formula, symmetry, method, remark, mixing enthalpy with respect to I4/mmm CaFe₂Si₂ and I4/mmm CaCo₂Si₂ [meV/atom]
Ca₂Fe₃CoSi₄, "C222, #21", PBEsol+SOC, doubtful: it includes the strain energy of another functional's geometry, 0.598